r2SCAN+D3(BJ) gives orthorhombic KRbPdH2 (Cmcm) a static relative permittivity of 8.5. PET-OMat-S (machine-learned potential) predicts that orthorhombic MgZr3 (Pmm2) has a formation enthalpy of 0.07 eV atom⁻¹. r2SCAN+rVV10 predicts that PdFe8 (I4/mmm) has a volume per atom of 12.1 Å^3/atom. hybrid DFT (HSE06) predicts that cubic HfIn3N4 (Pm-3m) (-0.8% biaxial strain in the (110) plane) has a density of electronic states g(E) within roughly 0.2 eV on either side of the Fermi level of 0.241 states/eV per atom, an E(ε) − E(0) of 1.197 meV atom⁻¹ and an average in-plane stress (tensile positive) of -1.947 GPa.